Computed values

CuSi₆₄ (R3̄m) / DFT (r2SCAN) / bulk modulus B: 97 GPa